Computed values

Crystal	Space group	System	Functional	Remark	Result
VPdAu	#107	(110)-oriented surface, 9.7-Å-thick slab	HSEsol	-	average DOS within approximately ±0.2 eV of the Fermi level 0.643 states/eV per atom
CaMgAl	#189	(10$\bar{1}$0)-oriented surface, 20.3-Å-thick slab	HSE03	doubtful	average DOS within approximately ±0.2 eV of the Fermi level 0.532 states/eV per atom
InNiO$_3$	#62	(001)-oriented surface, 10.2-Å-thick slab	DFT-r2SCAN	-	average DOS within approximately ±0.2 eV of the Fermi level 0.159 states/eV per atom; spin polarization near the Fermi level 98.50 %; max. atomic spin moment m$_s$ 0.939 μB
YIrGa	Pnma	(001) surface, 3.8 Å film	r2SCAN+SOC	doubtful	average DOS within approximately ±0.2 eV of the Fermi level 0.505 states/eV per atom
Y$_2$TeS	#194	(11$\bar{2}$0)-oriented surface, 10.0-Å-thick slab	DFT-PBEsol	-	average DOS within approximately ±0.2 eV of the Fermi level 0.603 states/eV per atom
TiRu$_3$Al$_2$	-	(010) slab, ≈13-Å-thick layer, film plane {110} in the underlying cubic frame	DFT (LDA)	-	average DOS within approximately ±0.2 eV of the Fermi level 0.799 states/eV per atom
MoPt$_2$	#71	(110)-oriented surface, 6.8-Å-thick slab	DFT-HSE06	-	average DOS within approximately ±0.2 eV of the Fermi level 0.559 states/eV per atom
CsRbO$_2$Cl	#8	(010)-oriented surface, 7.3-Å-thick slab	DFT-PBEsol	doubtful: the cells may differ in a second way, such as a distortion that only some of them made, so their differences needn't come from the stated change	average DOS within approximately ±0.2 eV of the Fermi level 1.107 states/eV per atom
Cu$_7$GaSi$_2$	#139	(100)-oriented surface, 5.9-Å-thick slab	r2SCAN+SOC	-	average DOS within approximately ±0.2 eV of the Fermi level 0.286 states/eV per atom
SrZn$_2$Al$_2$	-	(100) slab, roughly 8 angstroms thick, using the ordered phase's crystallographic axes	DFT-r2SCAN	doubtful	average DOS within approximately ±0.2 eV of the Fermi level 0.431 states/eV per atom
ScHfN	P3m1	(11-20) surface, 8.0 Å film	DFT-PBEsol	-	average DOS within approximately ±0.2 eV of the Fermi level 0.818 states/eV per atom
BaTaSe3	P63/mmc	-	DFT-PBEsol	-	average DOS within approximately ±0.2 eV of the Fermi level 0.352 states/eV per atom
ScHfZr$_2$	#62	(001)-oriented surface, 19.2-Å-thick slab	DFT-HSE06	-	average DOS within approximately ±0.2 eV of the Fermi level 0.618 states/eV per atom
SrPtPdO$_6$	#149	(11$\bar{2}$0)-oriented surface, 7.8-Å-thick slab	r2SCAN+rVV10	-	average DOS within approximately ±0.2 eV of the Fermi level 0.908 states/eV per atom
Ba$_2$SrMg	#123	(110)-oriented surface, 18.3-Å-thick slab	DFT-r2SCAN	doubtful	average DOS within approximately ±0.2 eV of the Fermi level 1.286 states/eV per atom
VNiGe	#62	(001)-oriented surface, 10.5-Å-thick slab	DFT-HSE06	-	average DOS within approximately ±0.2 eV of the Fermi level 0.543 states/eV per atom
PdAu3Cu2In3	P-62m	-	DFT-HSE06	-	average DOS within approximately ±0.2 eV of the Fermi level 0.286 states/eV per atom
KOsOBr$_4$	#12	nanosheet, 2-layer stack	rVV10	doubtful	average DOS within approximately ±0.2 eV of the Fermi level 0.970 states/eV per atom; max. atomic spin moment m$_s$ 0.000 μB
In$_5$P$_4$As	#166	(11$\bar{2}$0)-oriented surface, 3.9-Å-thick slab	r2SCAN+SOC	-	average DOS within approximately ±0.2 eV of the Fermi level 0.186 states/eV per atom
La3Cu	Pnma	(100) surface, 10.5 Å film	DFT-r2SCAN	-	average DOS within approximately ±0.2 eV of the Fermi level 1.256 states/eV per atom
ScGeO	#129	(100)-oriented surface, 3.7-Å-thick slab	DFT-PBEsol	doubtful	average DOS within approximately ±0.2 eV of the Fermi level 0.488 states/eV per atom
Hf$_5$CN$_4$	#139	(110)-oriented surface, 9.0-Å-thick slab	LDA (VWN)	-	average DOS within approximately ±0.2 eV of the Fermi level 0.260 states/eV per atom
Ba$_4$InO	#88	(001)-oriented surface, 18.0-Å-thick slab	DFT-HSE06	-	average DOS within approximately ±0.2 eV of the Fermi level 0.846 states/eV per atom
MgZr$_3$Pt$_2$PdAl$_2$	#38	(010)-oriented surface, 12.4-Å-thick slab	DFT-PBEsol	-	average DOS within approximately ±0.2 eV of the Fermi level 0.762 states/eV per atom
CaYPd$_4$Al$_2$	#187	(11$\bar{2}$0)-oriented surface, 4.3-Å-thick slab	DFT-HSE06	doubtful	average DOS within approximately ±0.2 eV of the Fermi level 0.478 states/eV per atom
YAuSi	P-6m2	(11-20) surface, 10.7 Å film	DFT-PBEsol	-	average DOS within approximately ±0.2 eV of the Fermi level 0.617 states/eV per atom
Mn2Rh3Sb	P-3m1	(11-20) surface, 8.7 Å film	DFT-r2SCAN	-	average DOS within approximately ±0.2 eV of the Fermi level 0.490 states/eV per atom; spin polarization near the Fermi level 7.74 %; max. atomic spin moment m$_s$ 4.314 μB
Zr4Sb2AsP	P-3m1	(11-20) surface, 7.7 Å film	DFT-HSE06	-	average DOS within approximately ±0.2 eV of the Fermi level 0.435 states/eV per atom
LaYAgCu	-	(110) film, about 8 Å thick	DFT-HSE06	-	average DOS within approximately ±0.2 eV of the Fermi level 0.639 states/eV per atom
SnSi$_3$C$_2$Ge$_2$	#156	-	DFT-PBEsol	-	average DOS within approximately ±0.2 eV of the Fermi level 0.134 states/eV per atom; polycrystalline shear modulus in the Voigt-Reuss-Hill approximation 61.71 GPa; Hill-averaged Young's modulus 154.8 GPa; second-order elastic constant C$_{11}$ 173.0 GPa; second-order elastic constant C$_{12}$ 66.83 GPa; second-order elastic constant C$_{13}$ 52.62 GPa
MgTaNi$_2$	#123	(110)-oriented surface, 8.7-Å-thick slab	DFT-HSE06	-	average DOS within approximately ±0.2 eV of the Fermi level 0.363 states/eV per atom
Sc$_4$ZrAg$_5$	#123	(110)-oriented surface, 9.5-Å-thick slab	v2-sregTM	-	average DOS within approximately ±0.2 eV of the Fermi level 1.067 states/eV per atom